Simulation summary

With r2SCAN, we obtain for Arᵢ in cubic tungsten mononitride (#221) (Ar kicks one N atom off its site and occupies it, Ar pressure of 1 bar, assuming no compound formation) (remark: not checked against measurements; the lowest interstitial has a host atom off its site, which may take a high barrier to reach; in the undisturbed crystal it would dissolve less, bind to vacancies much more strongly and perhaps move faster; the small cell strains the interstitial, raising its energy) a log10 of the argon solubility (atoms per host atom) at 100 °C of -130.3, a log10 of the argon solubility (atoms per host atom) at 400 °C of -75.0 and a log10 of the argon solubility (atoms per host atom) at 800 °C of -49.3.